First-principles data

Crystal	Theory	Closest Pt separation at the energetically most favourable adsorption site [Å]	Vertical adatom height in the most favourable adsorption site, referenced to the clean surface's outermost atom [Å]	Bader charge at the most stable site [e]	Magnitude of the Hirshfeld atomic spin population N↑ − N↓ of the adatom at the minimum-energy site [Bohr magnetons]
individual Sn atom on the (100) surface of Pt	r2SCAN+rVV10	2.67	1.83	0.81	0.00